DFT results

- RhMo₃ (Pm3̄n), under biaxial strain of +1.5% in the (110) plane, other dimensions fixed: PBEsol density of states N(E) averaged over approximately E_F ± 0.2 eV 1.325 states/eV per atom, strain energy E_s 12.31 meV per atom, average in-plane normal stress (+ tensile, − compressive) 8.749 GPa
- ordered NiSi₀.₅Ge₀.₅ (Fm3̄m), at p = 12 GPa: r²SCAN average volume per atom 11.1 A^3/atom
- C₆H₁₈SSi₂ (C2/c), at p = 6 GPa: EV93 electron effective mass 0.92 m₀
- AlRbSbH (P6₃mc): PBEsol lowest q = 0 optical phonon frequency ν_opt (minus sign if imaginary) 43.09 1/cm, mean high-frequency relative permittivity 7.009, orientationally averaged refractive index in the long-wavelength limit 2.647
- ordered In₀.₁₂₅Ga₀.₈₇₅Se₀.₈₇₅S₀.₁₂₅ (P3m1), at p = 3 GPa: PBEsol+D3 orientationally averaged effective hole mass (harmonic average) 0.210 m₀
- ordered In₀.₈Ga₀.₂P₀.₆As₀.₄ (Imm2): PET-OMAD-S (machine-learned potential) average volume per atom 25.3 A^3/atom
- CaC2 (I4/mmm): PBEsol formation energy 0.07 eV per atom; vs experiment: formation enthalpy = -62.7 kJ/mol, or -0.217 eV/atom (298 K)
- PbGeAs₂ (Fdd2): PET-OMat-S (machine-learned potential) (remark: doubtful: it relaxed to a cell whose proportions differ from the given one's by over 8%) average volume per atom 27.2 A^3/atom